Calculated properties

thermal ALD of NiSi on Ni/Si-terminated NiSi(111) from Ni(iPr-dad)2, then SiH2Cl2, doses: 10 Pa for 2 s then 100 Pa for 10 s, with 5 s purges, iPr-dad: 1,4-diisopropyl-1,4-diazabutadiene; a mean-field microkinetic model on rev-vdW-DF2 (worse than guessing on published processes) (remark: this model missed its lab check; growth from the precursor alone may be false; the model has no sink for the precursor's carbon, so any that stays limits growth; some by-products' volatility is assumed; no growth of NiSi, with solid Si3N4 favoured; that may be false, as this functional puts deposition too far uphill); net Ni loading per cycle at T = 300 °C: 0.00 atoms/nm²; net Si loading per cycle at T = 300 °C: 0.00 atoms/nm²
thermal ALD of NiSi2 on Si-terminated NiSi2(111) from NiCp(NO), then SiH2Cl2, doses: 10 Pa for 2 s then 100 Pa for 10 s, with 5 s purges; a mean-field microkinetic model on r²SCAN+rVV10//rev-vdW-DF2 (worse than guessing on published processes) (remark: this model missed its lab check; growth from the precursor alone may be false; the model has no sink for the precursor's carbon, so any that stays limits growth; some by-products' volatility is assumed; saturation is unsure, as dense layers rebuild the surface; no growth of NiSi2, with solid Si3N4 favoured; that may be false, as this functional puts deposition too far uphill; not yet steady); net Ni loading per cycle at T = 200 °C: 0.00 atoms/nm²; net Si loading per cycle at T = 200 °C: 0.00 atoms/nm²
thermal ALD of Ni2Si on Ni-terminated δ-Ni2Si(100) (axes b < a < c) from Ni(dmap)2, then Si3H8, doses: 10 Pa for 2 s then 100 Pa for 10 s, with 5 s purges, dmap: 1-dimethylamino-2-propoxide; a mean-field microkinetic model on optB88-vdW//rev-vdW-DF2 (worse than guessing on published processes) (remark: this model missed its lab check; growth from the precursor alone may be false; the model has no sink for the precursor's carbon, so any that stays limits growth; saturation is unsure, as dense layers rebuild the surface; self-limited growth, off the film's composition, with solid C favoured); net Ni loading per cycle at T = 400 °C: 2.3 atoms/nm²; net Si loading per cycle at T = 400 °C: 4.5 atoms/nm²